We ran r2SCAN on HSE06 geometries on the O vacancy next to Zn incorporated on the Ga sublattice (V<sub>O</sub>–Zn<sub>Ga</sub>) in monoclinic gallium sesquioxide (charge 0, spin 1/2, on the O site with 3 Ga at a mean 1.91 Å and the Ga site with 6 O at a mean 2.00 Å, about C1 symmetry, nucleus: O with 3 Ga at 1.85 to 1.91 Å, 3.47 Å from the atom with the most spin) (remark: this charge is never the stable one) and found that its oxygen-17 quadrupole coupling constant (QCC) is 6.82 MHz and its spin-up minus spin-down electron count in the atom's Voronoi cell is 0.017 electrons.